DFT results

r2SCAN predicts that LaCoRuSi₂ (space group I4̄m2, No. 119) has a mean atoms-in-molecules (AIM) basin volume for La of 20.3 Å³, a mean atoms-in-molecules (AIM) basin volume for Co of 14.0 Å³, a mean atoms-in-molecules (AIM) basin volume for Ru of 19.8 Å³ and a mean atoms-in-molecules (AIM) basin volume for Si of 15.5 Å³.